Simulation summary

formula; space group; system; experiment; theory; computed minimum direct band gap [eV]
VMnAl2; F-43m; -3% uniaxial strain along [110], other dimensions held; -; rSCAN; 0.619
rhombohedral barium titanium oxide; -; +1.6% (0001) biaxial strain; unstrained BaTiO3 (P4mm): smallest direct gap 3.05 eV (298 K, optical absorption); DFT (LDA); 2.981